- CoHf$_{4}$Zr (P4/mmm): TM average DOS within approximately ±0.2 eV of the Fermi level 1.097 states/eV per atom
- ZnNi$_{3}$Y$_{2}$Ge$_{4}$ (P$\bar{4}$m2), at 8 GPa: DFT-r2SCAN average DOS within approximately ±0.2 eV of the Fermi level 0.319 states/eV per atom
- Cu2AuGaSe4 (I-42m), -1% biaxial strain in the (100) plane: DFT-PBEsol (remark: doubtful: the average over energy may be far from the value at the Fermi level itself, and can even change the other way) average DOS within approximately ±0.2 eV of the Fermi level 0.591 states/eV per atom
- PtV (P4/nmm), on the lattice of VNi: DFT-PBEsol average DOS within approximately ±0.2 eV of the Fermi level 0.723 states/eV per atom, average v$_{F}$ 3.660 10⁵ m/s
- Mo$_{4}$NbAl$_{3}$ (P4/mmm): SCAN average DOS within approximately ±0.2 eV of the Fermi level 0.566 states/eV per atom
- Ga$_{2}$PtFe (P4/mmm), on the lattice of FeNiGa2: DFT (LDA) average DOS within approximately ±0.2 eV of the Fermi level 0.403 states/eV per atom, average v$_{F}$ 3.486 10⁵ m/s, largest local magnetic moment (spin contribution) 0.000 μB
- Sn$_{2}$AgAuCu (P3m1): DFT-PBEsol average DOS within approximately ±0.2 eV of the Fermi level 0.425 states/eV per atom
- CuNiZr$_{4}$ (I422): DFT-PBEsol average DOS within approximately ±0.2 eV of the Fermi level 1.037 states/eV per atom
- Nb$_{2}$Se$_{3}$ (P2$_{1}$/m), +2.4% biaxial strain in the (100) plane: TM average DOS within approximately ±0.2 eV of the Fermi level 0.530 states/eV per atom
- HfBaP$_{2}$ (R$\bar{3}$m): OFR2 average DOS within approximately ±0.2 eV of the Fermi level 0.156 states/eV per atom, average v$_{F}$ 5.200 10⁵ m/s
- Pb2CrWO6 (Fm-3m), +0.8% uniaxial strain along [110]: DFT-r2SCAN average DOS within approximately ±0.2 eV of the Fermi level 0.222 states/eV per atom, spin polarization around the Fermi energy -99.92 %, largest local magnetic moment (spin contribution) 2.581 μB, strain energy 0.420 meV per atom, uniaxial stress σ (positive in tension) 1.562 GPa
- ZrHf$_{5}$C$_{2}$P$_{2}$ (Amm2), -1.5% biaxial strain in the (100) plane: DFT-PBEsol average DOS within approximately ±0.2 eV of the Fermi level 0.312 states/eV per atom, strain energy 7.991 meV per atom, average in-plane normal stress (+ tensile, − compressive) -5.551 GPa
- Ti$_{2}$SiGe (C2/m), -1% biaxial strain in the (100) plane: DFT-r2SCAN average DOS within approximately ±0.2 eV of the Fermi level 0.517 states/eV per atom
- CuNb$_{6}$AsP (P$\bar{6}$): r²SCAN+SOC average DOS within approximately ±0.2 eV of the Fermi level 0.842 states/eV per atom
- Au$_{3}$Ti$_{4}$ (I4/mmm): DFT-PBEsol average DOS within approximately ±0.2 eV of the Fermi level 0.783 states/eV per atom
- Co$_{6}$VGe (P4/mmm): DFT-r2SCAN (remark: doubtful) average DOS within approximately ±0.2 eV of the Fermi level 0.991 states/eV per atom, spin polarization around the Fermi energy -41.90 %, largest local magnetic moment (spin contribution) 1.793 μB
- Al$_{5}$Rh$_{2}$Ta (I4/mmm), at 6 GPa: rev-vdW-DF2 average DOS within approximately ±0.2 eV of the Fermi level 0.161 states/eV per atom
- Ti3Mo2Al (P4/mmm), at 4 GPa: DFT-r2SCAN average DOS within approximately ±0.2 eV of the Fermi level 0.946 states/eV per atom
- Cd$_{6}$SrAs$_{2}$ (P4/mmm), at 3 GPa: OFR2 (remark: doubtful) average DOS within approximately ±0.2 eV of the Fermi level 0.381 states/eV per atom
- Ga$_{2}$Pd$_{4}$Mg$_{3}$ (P$\bar{3}$m1), +2.4% biaxial strain in the (0001) plane, other dimensions held: HSE12 (remark: doubtful) average DOS within approximately ±0.2 eV of the Fermi level 0.279 states/eV per atom, strain energy 14.38 meV per atom
- Hf$_{6}$CN$_{2}$ (P$\bar{3}$1m), -1.5% biaxial strain in the (10-10) plane, other dimensions held: r²SCAN+SOC average DOS within approximately ±0.2 eV of the Fermi level 0.786 states/eV per atom, strain energy 10.15 meV per atom, average in-plane normal stress (+ tensile, − compressive) -7.076 GPa
- RhSbTe (Pmn2$_{1}$): LAK average DOS within approximately ±0.2 eV of the Fermi level 0.129 states/eV per atom
- GaPt$_{3}$Y$_{4}$ (Pmm2), +1% biaxial strain in the (001) plane: HISS+SOC average DOS within approximately ±0.2 eV of the Fermi level 0.522 states/eV per atom, strain energy 1.901 meV per atom, average in-plane normal stress (+ tensile, − compressive) 1.168 GPa
- Cu$_{4}$AuCa$_{2}$As$_{3}$ (P$\bar{4}$m2), +2.4% biaxial strain in the (001) plane, other dimensions held: DFT-HSE06 average DOS within approximately ±0.2 eV of the Fermi level 0.178 states/eV per atom
- Ag$_{3}$Ni$_{2}$Sc$_{3}$ (P$\bar{6}$2m): DFT-r2SCAN average DOS within approximately ±0.2 eV of the Fermi level 0.673 states/eV per atom, shear modulus (VRH average) 37.60 GPa, polycrystalline Young's modulus (Hill) 100.2 GPa, elastic stiffness coefficient c$_{11}$ 161.6 GPa, elastic stiffness coefficient c$_{12}$ 83.97 GPa, elastic stiffness coefficient c$_{13}$ 74.43 GPa
- GaInAsSb (P4/mmm), at 1 GPa: optB88-vdW average DOS within approximately ±0.2 eV of the Fermi level 0.613 states/eV per atom, average v$_{F}$ 7.716 10⁵ m/s
- AlAsS$_{2}$ (P2/c), at 6 GPa: DFT (LDA) average DOS within approximately ±0.2 eV of the Fermi level 0.155 states/eV per atom
- Al$_{5}$Pt$_{2}$Ti (I4/mmm), +1.2% uniaxial strain along [100]: DFT-HSE06 average DOS within approximately ±0.2 eV of the Fermi level 0.261 states/eV per atom, strain energy 1.195 meV per atom, uniaxial stress σ (positive in tension) 2.112 GPa
- Mo$_{5}$V (Cmmm): r²SCAN+rVV10 average DOS within approximately ±0.2 eV of the Fermi level 0.497 states/eV per atom
- U3Si (I4/mcm): PBEsol+SOC average DOS within approximately ±0.2 eV of the Fermi level 2.148 states/eV per atom
- Ag$_{4}$Au$_{3}$Sr$_{2}$ (Fmmm), on the lattice of Sr2Pd3Ag4: DFT-HSE06 average DOS within approximately ±0.2 eV of the Fermi level 0.277 states/eV per atom
- In$_{2}$Mo$_{2}$C (P6$_{3}$/mmc), -1% biaxial strain in the (0001) plane: DFT-r2SCAN average DOS within approximately ±0.2 eV of the Fermi level 0.422 states/eV per atom, strain energy 3.049 meV per atom, average in-plane normal stress (+ tensile, − compressive) -2.856 GPa